First-principles data

TaRhZn in P6_3/mmc by DFT-r2SCAN => formation energy per atom -0.40 eV per atom
ZnIn2As2Te in Pmn21 by DFT-r2SCAN => formation energy per atom -0.44 eV per atom